IrNiGe2Si2 (R-3m) | BLYP | density of states within about 0.4 eV of the Fermi level 0.326 states/eV per atom
Ni3Al (P63/mmc), neutral Al vacancy, 24-atom cell, Ni-rich | HSE06 (remark: doubtful: it includes the strain energy of another functional's geometry) | formation energy 1.61 eV
YFeGe (I4/mmm, tetragonal), Pb replacing Ge (Pb_Ge), site fraction 1/10 | MACE-MPA-0 (machine-learned potential) | substitution energy 1.59 eV
NbV5C4 (P4/m, tetragonal) | LDA | density of states within about 0.4 eV of the Fermi level 0.541 states/eV per atom | energy of mixing from Nb3C2 and V3C2 in the P4/mbm structure 98.38 meV/atom
Cs2MnCl6 (Fm-3m, cubic), (110)-oriented surface, 3.6 Å thick film | PBEsol+SOC | largest spin moment on one atom 2.873 μB | largest orbital moment on one atom, in size 0.002 μB
ordered NiGa0.8Al0.2 (P4/mmm, tetragonal), (110)-oriented surface, 8.2 Å thick film | HSEsol | work function 4.93 eV
Au2Ag7Sn3 (Amm2) | r²SCAN (remark: doubtful) | density of states within about 0.4 eV of the Fermi level 0.301 states/eV per atom
CsYIn2Cl6 (R3, rhombohedral), neutral vacant In site (Va_In) (site 1 of 2), 30-atom host supercell | r²SCAN | net spin moment of the cell 1.001 μB | largest spin moment on one atom 0.397 μB